Task: estimate the r2SCAN result for the rubidium lithium zinc fluoride RbLi4Zn3F12 (Im-3).
Answer: V/N 10.7 Å³ per atom

Task: estimate the r²SCAN+rVV10 shifted to the HSE06 gap result for the gold oxide AuO (C2/m).
Answer: refractive index in the long-wavelength limit 3.31, high-frequency dielectric constant 11.0, n at 589 nm 2.61, birefringence in the long-wavelength limit 1.624, Δn(589 nm) 1.439 and direct optical absorption onset E_onset at 1 μm⁻¹ 1.35 eV